PBEsol (partly with r2SCAN force constants) + T-matrix and Boltzmann transport predicts that Ca on Si's site in 4H-SiC [P63mc] (4H polytype, quasi-cubic (k) Si site, charge +1, 3 unpaired electrons, no free-carrier scattering, averaged over directions) (remark: the same calculation in r2SCAN missed its lab check on dopants that give free carriers; the defect's scattering is probably a little low; leaves out scattering by the defect's spin or reorientation; from a small supercell, whose images affect the defect strongly) has a threshold defect concentration (lowering the lattice thermal conductivity at 300 K by 10%) of 1.1e+18 cm⁻³ and a threshold defect concentration (lowering the lattice thermal conductivity at 300 K by 50%) of 3.7e+19 cm⁻³.